DFT results

- Sn₃IrNi₂Sc₃ in P6̄2m, No. 189: DFT (r2SCAN) average Bader charge of Sc 1.55 e, average Bader charge of Ni -1.16 e, average Bader charge of Ir -1.61 e, average Bader charge of Sn -0.25 e
- Mg₂CuBaS₄ in Cmcm, No. 63: DFT (r2SCAN) average Bader charge of Ba 1.46 e, average Bader charge of Cu 0.57 e, average Bader charge of Mg 1.71 e, average Bader charge of S -1.36 e
- DyFe₃B₄O₁₂ in P3₁21, No. 152: r²SCAN+U average Bader charge of Dy 2.29 e, average Bader charge of Fe 2.02 e, average Bader charge of B 2.42 e, average Bader charge of O -1.50 e
- Zn₂AgPdSc₄ in R3̄m, No. 166: DFT (r2SCAN) average Bader charge of Sc 1.52 e, average Bader charge of Pd -2.04 e, average Bader charge of Ag -1.61 e, average Bader charge of Zn -1.22 e
- Cu₆YGe₂ in P4/mmm, No. 123: DFT (r2SCAN) average Bader charge of Y 1.72 e, average Bader charge of Cu -0.07 e, average Bader charge of Ge -0.64 e
- Ga₃Ni₂₀B₆ in Fm3̄m, No. 225: DFT (r2SCAN) average Bader charge of Ni 0.00 e, average Bader charge of Ga 0.59 e, average Bader charge of B -0.30 e
- Au₈Ca₃Si₃ in C2/m, No. 12: DFT (r2SCAN) average Bader charge of Ca 1.46 e, average Bader charge of Au -0.78 e, average Bader charge of Si 0.64 e
- Bi₂Sn₂Y₅ in Cmce, No. 64: r²SCAN+rVV10 average Bader charge of Y 1.54 e, average Bader charge of Sn -2.02 e, average Bader charge of Bi -1.84 e
- ullmannite-type IrSbSe: DFT (r2SCAN) average Bader charge of Ir -0.38 e, average Bader charge of Sb 0.78 e, average Bader charge of Se -0.40 e
- IrNiLa₂O₆ in P1̄, No. 2: r²SCAN+U average Bader charge of La 2.15 e, average Bader charge of Ni 1.35 e, average Bader charge of Ir 1.69 e, average Bader charge of O -1.22 e
- NiMgCa₂Sr in P4/mmm, No. 123: DFT (r2SCAN) average Bader charge of Sr 0.95 e, average Bader charge of Ca 1.09 e, average Bader charge of Mg 0.68 e, average Bader charge of Ni -3.48 e
- GdCmZr2O7 in Imma: DFT (r2SCAN) average Bader charge of Gd 2.21 e, mean net atomic charge of curium from Bader analysis 2.16 e, average Bader charge of Zr 2.68 e, average Bader charge of O -1.39 e
- MgFe₂O₄ (magnesium ferrite) in Cmcm, No. 63: r²SCAN+U average Bader charge of Mg 1.77 e, average Bader charge of Fe 1.89 e, average Bader charge of O -1.39 e
- AlNi₅Sc₂B₂ in P4/mbm, No. 127: DFT (r2SCAN) average Bader charge of Sc 1.59 e, average Bader charge of Ni -0.73 e, average Bader charge of Al 1.48 e, average Bader charge of B -0.51 e
- Y2Cu3GaAl4 in P-4m2: DFT (r2SCAN) average Bader charge of Y 1.66 e, average Bader charge of Cu -2.08 e, average Bader charge of Ga -1.43 e, average Bader charge of Al 1.09 e
- AgPd₃Ca₃ in Cmcm, No. 63: DFT (r2SCAN) average Bader charge of Ca 1.36 e, average Bader charge of Pd -1.19 e, average Bader charge of Ag -0.51 e
- MnZr₅ in Cmmm, No. 65: DFT (r2SCAN) average Bader charge of Zr 0.35 e, average Bader charge of Mn -1.74 e
- AgAl7 in Fmmm: DFT (r2SCAN) average Bader charge of Ag -1.08 e, average Bader charge of Al 0.15 e
- Mo₅Fe₄CoSr₁₀O₃₀ in P1, No. 1: r²SCAN+U average Bader charge of Sr 1.64 e, average Bader charge of Co 1.45 e, average Bader charge of Fe 1.60 e, average Bader charge of Mo 2.85 e, average Bader charge of O -1.28 e
- TmPr₂Na₃Se₆ in C2/m, No. 12: r²SCAN+rVV10 average Bader charge of Na 0.86 e, average Bader charge of Pr 1.88 e, average Bader charge of Tm 1.92 e, average Bader charge of Se -1.38 e
- InLiRb₂Br₆ in Fm3̄m, No. 225: r²SCAN+rVV10 average Bader charge of Rb 0.88 e, average Bader charge of Li 0.91 e, average Bader charge of In 1.56 e, average Bader charge of Br -0.70 e
- Ga₂BaSi₂O₈ in C2/c, No. 15: DFT (r2SCAN) average Bader charge of Ba 1.70 e, average Bader charge of Ga 2.01 e, average Bader charge of Si 3.32 e, average Bader charge of O -1.55 e
- RuHoB₄ in Pbam, No. 55: DFT (r2SCAN) average Bader charge of Ho 1.73 e, average Bader charge of Ru 0.04 e, average Bader charge of B -0.44 e
- In₅MgCa₆ in Cmmm, No. 65: DFT (r2SCAN) average Bader charge of Ca 1.29 e, average Bader charge of Mg -0.09 e, average Bader charge of In -1.53 e